First-principles data

With r²SCAN + T-matrix and Boltzmann transport, we obtain for Ni on C's site in 3C-SiC (F-43m) (charge +2, Ni relaxed off the site, like an interstitial beside a vacancy, no free-carrier scattering, 1e20 defects/cm³) (remark: this method missed its lab check on dopants that give free carriers; the defect's scattering is probably a little low; may not be converged in the phonon mesh) a lattice thermal conductivity at 300 K (with only the defect's force-constant change) of 210 W/(m K). With PBEsol (partly with r²SCAN force constants) + T-matrix and Boltzmann transport, we obtain for Ga-site Cu (Cu_Ga) in α-GaN (spin-1/2 defect with q = -1, phonon-electron scattering omitted, mean over crystal directions) (remark: the same calculation in r2SCAN missed its lab check on dopants that give free carriers; the defect's scattering is probably a little low; leaves out scattering by the defect's spin or reorientation; rough, as it's largely extrapolated to long waves; sensitive to a small gap between the defect's levels) a lattice thermal conductivity at 300 K (1e21 defects/cm³) of 14.7 W/(m K). Calculations on N-site H (H_N) in wurtzite InN (No. 186) ([defect] = 1×10²⁰ cm⁻³, q = +2, ignoring scattering from mobile carriers) with PBEsol (partly with r²SCAN force constants) + T-matrix and Boltzmann transport (remark: the same calculation in r2SCAN missed its lab check on dopants that give free carriers; the defect's scattering is probably a little low; the host's gap nearly or wholly closes in this functional; rough, as an atom is too loosely held to be harmonic) yield a lattice thermal conductivity at 300 K (perpendicular to c) of 38.6 W/(m K) and a lattice thermal conductivity at 300 K (along c) of 39.2 W/(m K). Calculations on In-site Na (Na_In) in ZnInGaO₄ (No. 160) (modeled as ordered, net charge -2 per defect, ignoring phonon scattering by free carriers, mean over all directions) with HSE06 (partly with r²SCAN force constants) + T-matrix and Boltzmann transport (remark: the same calculation in r2SCAN missed its lab check on dopants that give free carriers; the defect's scattering is probably a little low; the change in the bonds probably reaches beyond the atoms calculated; the real, disordered material conducts heat much less well) yield a lattice thermal conductivity at 300 K (1e17 defects/cm³) of 25.4 W/(m K), a lattice thermal conductivity at 300 K (1e18 defects/cm³) of 25.3 W/(m K), a lattice thermal conductivity at 300 K (1e19 defects/cm³) of 24.9 W/(m K), a lattice thermal conductivity at 300 K (1e20 defects/cm³) of 21.6 W/(m K) and a lattice thermal conductivity at 300 K (1e21 defects/cm³) of 12.3 W/(m K). Calculations on Ga-site La (La_Ga) in monoclinic Ga₂O₃ (Ga(oct) site, charge state 0, [defect] = 1 × 10²⁰ cm⁻³, directional average) with PBEsol (partly with r²SCAN force constants) + T-matrix and Boltzmann transport (remark: the same calculation in r2SCAN missed its lab check) yield a lattice thermal conductivity at 300 K (free paths limited by boundaries to 20 nm) of 4.85 W/(m K), a lattice thermal conductivity at 300 K (free paths limited by boundaries to 100 nm) of 7.04 W/(m K) and a lattice thermal conductivity at 300 K (free paths limited by boundaries to 1000 nm) of 9.60 W/(m K). Calculations on Al-site Mo (Mo_Al) in wurtzite AlN (No. 186) (q = +1, S = 2/2, n_def = 1×10²⁰ cm⁻³, without phonon–carrier scattering, orientational average) with PBEsol (partly with r²SCAN force constants) + T-matrix and Boltzmann transport (remark: the same calculation in r2SCAN missed its lab check on dopants that give free carriers; leaves out scattering by the defect's spin or reorientation) yield a lattice thermal conductivity at 300 K (with only the defect's mass change) of 144 W/(m K). With r²SCAN + T-matrix and Boltzmann transport, we obtain for H at an interstitial site (Hᵢ) in zinc blende GaAs (q = +1, without phonon-carrier scattering) (remark: this method missed its lab check on dopants that give free carriers; the defect's scattering is probably a little low; rough, as an atom is too loosely held to be harmonic) a lattice thermal conductivity at 300 K (1e17 defects/cm³) of 42.5 W/(m K), a lattice thermal conductivity at 300 K (1e18 defects/cm³) of 42.1 W/(m K), a lattice thermal conductivity at 300 K (1e19 defects/cm³) of 38.9 W/(m K), a lattice thermal conductivity at 300 K (1e20 defects/cm³) of 27.2 W/(m K) and a lattice thermal conductivity at 300 K (1e21 defects/cm³) of 12.1 W/(m K). Calculations on Sc on a lattice site (Sc_C) in diamond (C) ([defect] = 1×10²⁰ cm⁻³, q = +1, ignoring scattering from mobile carriers) with HSE06 (partly with r²SCAN force constants) + T-matrix and Boltzmann transport (remark: the same calculation in r2SCAN missed its lab check on dopants that give free carriers; rough, as its electronic state depends on the k-points) yield a lattice thermal conductivity at 300 K (with only the defect's mass change) of 847 W/(m K) and a lattice thermal conductivity at 300 K (with only the defect's force-constant change) of 651 W/(m K). With PBEsol (partly with r²SCAN force constants) + T-matrix and Boltzmann transport, we obtain for Si-site Zn (Zn_Si) in β-Si₃N₄ (q = -2, defect density 1×10²⁰ cm⁻³, without phonon-carrier scattering, orientational average) (remark: the same calculation in r2SCAN missed its lab check on dopants that give free carriers; the defect's scattering is probably a little low; may not be converged in the phonon mesh; this method makes the pure crystal's conductivity far too high) a lattice thermal conductivity at 300 K (with only the defect's force-constant change) of 85.5 W/(m K). With r²SCAN + T-matrix and Boltzmann transport, we obtain for Si at an interstitial site (Siᵢ) in zinc blende BP (electrically neutral, 1x10^20 defects/cc) (remark: this method missed its lab check) a lattice thermal conductivity at 300 K (with only the defect's force-constant change, as if it had no mass) of 185 W/(m K). Calculations on O-site C (C_O) in α-Al₂O₃ (charge state +4, off-site C (interstitial–vacancy-like), free-carrier scattering neglected, defect concentration 1×10²⁰ cm⁻³, directionally averaged) with HSE06 (partly with r²SCAN force constants) + T-matrix and Boltzmann transport (remark: the same calculation in r2SCAN missed its lab check on dopants that give free carriers; the defect's scattering is probably a little low) yield a lattice thermal conductivity at 300 K (free paths limited by boundaries to 20 nm) of 9.05 W/(m K), a lattice thermal conductivity at 300 K (free paths limited by boundaries to 100 nm) of 13.5 W/(m K) and a lattice thermal conductivity at 300 K (free paths limited by boundaries to 1000 nm) of 19.8 W/(m K). Calculations on Br on a lattice site (Br_Ge) in diamond-cubic Ge (No. 227) ([defect] = 1×10²⁰ cm⁻³, q = +1, ignoring scattering from mobile carriers) with r²SCAN + T-matrix and Boltzmann transport (remark: this method missed its lab check on dopants that give free carriers; rough, as its electronic state depends on the k-points; rough, as an atom is too loosely held to be harmonic) yield a lattice thermal conductivity at 300 K (free paths limited by boundaries to 20 nm) of 6.27 W/(m K), a lattice thermal conductivity at 300 K (free paths limited by boundaries to 100 nm) of 10.6 W/(m K) and a lattice thermal conductivity at 300 K (free paths limited by boundaries to 1000 nm) of 15.7 W/(m K).